Computed values

With mBEEF, we obtain for the (110) surface of Ti2MoAu [P4/mmm] (11.3 Å film) an E$_{vac}$ − E$_F$ of 4.3 eV.